{"compound": "2H-VSe2", "space_group": "P63/mmc", "method": "r²SCAN+rVV10", "ρ [g/cc]": 5.606, "mean nearest-neighbour (NN) spacing [Å]": 2.492, "lattice parameter a [Å]": 3.333, "c [Å]": 12.86, "average distance from the Se site to its 3 nearest neighbors [Å]": 2.492}
{"compound": "Mg3Cd2O5", "space_group": "C2/m", "method": "r²SCAN", "ρ [g/cc]": 5.758, "mean nearest-neighbour (NN) spacing [Å]": 2.150, "lattice parameter a [Å]": 10.35, "unit-cell parameter b [Å]": 3.114, "c [Å]": 7.778, "lattice angle β of the conventional cell [degrees]": 119.7}
{"compound": "RbLiTa2O6", "space_group": "Pmm2", "method": "PBEsol", "ρ [g/cc]": 7.161, "mean nearest-neighbour (NN) spacing [Å]": 2.032, "lattice parameter a [Å]": 3.990, "unit-cell parameter b [Å]": 7.964, "c [Å]": 4.016, "average distance from the Rb site to its 12 nearest neighbors [Å]": 2.854}
{"compound": "Ta2NbPd6Al3", "space_group": "Cmmm", "method": "r²SCAN", "ρ [g/cc]": 10.78, "mean nearest-neighbour (NN) spacing [Å]": 2.658, "lattice parameter a [Å]": 4.092, "unit-cell parameter b [Å]": 12.29, "c [Å]": 7.196, "mean separation ⟨d⟩ between niobium and its 12 closest neighbors [Å]": 2.875}
{"compound": "Cd3InGa2Sb3S3", "space_group": "Cm", "method": "r²SCAN", "ρ [g/cc]": 5.168, "mean nearest-neighbour (NN) spacing [Å]": 2.510, "lattice parameter a [Å]": 7.484, "unit-cell parameter b [Å]": 12.97, "c [Å]": 7.402, "lattice angle β of the conventional cell [degrees]": 109.6}
{"compound": "Mg4ZnS5", "space_group": "R3m", "method": "r²SCAN", "ρ [g/cc]": 2.433, "mean nearest-neighbour (NN) spacing [Å]": 2.413, "lattice parameter a [Å]": 3.962, "c [Å]": 48.64, "average distance from the Mg site to its 4 nearest neighbors [Å]": 2.440}
{"compound": "Sc3SiTe2", "space_group": "C2/m", "method": "r²SCAN", "ρ [g/cc]": 4.837, "mean nearest-neighbour (NN) spacing [Å]": 2.778, "mean separation ⟨d⟩ between tellurium and its 6 closest neighbors [Å]": 2.967}
{"compound": "LiLuS2", "space_group": "I4_1/amd", "method": "HSE06", "ρ [g/cc]": 5.196, "mean nearest-neighbour (NN) spacing [Å]": 2.669, "lattice parameter a [Å]": 5.336, "c [Å]": 11.05, "average distance from the Lu site to its 6 nearest neighbors [Å]": 2.672}
{"compound": "cadmium(II) sulfide (CdS)", "space_group": "P3_221", "method": "rVV10", "ρ [g/cc]": 5.310, "mean nearest-neighbour (NN) spacing [Å]": 2.561, "lattice parameter a [Å]": 4.028, "c [Å]": 9.646, "average distance from the Cd site to its 2 nearest neighbors [Å]": 2.561, "experiment": "CdS (P63mc): density = 4.824 g/cm³"}
{"compound": "CaBiBO4", "space_group": "C2/m", "method": "r²SCAN", "ρ [g/cc]": 5.686, "mean nearest-neighbour (NN) spacing [Å]": 1.715, "lattice parameter a [Å]": 10.58, "unit-cell parameter b [Å]": 5.075, "c [Å]": 7.558, "lattice angle β of the conventional cell [degrees]": 111.2}
{"compound": "ScInCaSe3", "space_group": "Cmcm", "method": "PBEsol", "ρ [g/cc]": 4.636, "mean nearest-neighbour (NN) spacing [Å]": 2.745, "lattice parameter a [Å]": 3.886, "unit-cell parameter b [Å]": 14.25, "c [Å]": 11.30, "average distance from the Ca site to its 4 nearest neighbors [Å]": 2.821}
{"compound": "Sc3GaN", "space_group": "P63/mmc", "method": "r²SCAN", "ρ [g/cc]": 4.223, "mean nearest-neighbour (NN) spacing [Å]": 2.349, "lattice parameter a [Å]": 6.127, "c [Å]": 5.288, "average distance from the N site to its 6 nearest neighbors [Å]": 2.171}
{"compound": "Pb2CaMoO6", "space_group": "C2/m", "method": "HSE06", "ρ [g/cc]": 7.568, "mean nearest-neighbour (NN) spacing [Å]": 2.060, "lattice parameter a [Å]": 9.830, "unit-cell parameter b [Å]": 5.769, "c [Å]": 6.029, "lattice angle β of the conventional cell [degrees]": 123.9}
{"compound": "Ag3In2GaTe6", "space_group": "C2", "method": "r²SCAN", "ρ [g/cc]": 5.842, "mean nearest-neighbour (NN) spacing [Å]": 2.735, "lattice parameter a [Å]": 14.57, "unit-cell parameter b [Å]": 6.330, "c [Å]": 9.124, "lattice angle β of the conventional cell [degrees]": 110.3}
{"compound": "RbY2TlTe4", "space_group": "P-6m2", "method": "r²SCAN", "ρ [g/cc]": 5.587, "mean nearest-neighbour (NN) spacing [Å]": 3.223, "lattice parameter a [Å]": 4.475, "c [Å]": 16.77, "average distance from the Te site to its 3 nearest neighbors [Å]": 3.107}
{"compound": "zirconium(IV) selenide (ZrSe2)", "space_group": "P2_1/m", "method": "r²SCAN", "ρ [g/cc]": 5.834, "mean nearest-neighbour (NN) spacing [Å]": 2.707, "lattice parameter a [Å]": 5.412, "unit-cell parameter b [Å]": 3.972, "c [Å]": 6.935, "lattice angle β of the conventional cell [degrees]": 107.9, "experiment": "ZrSe2 (P-3m1): density = 5.47 g/cm³"}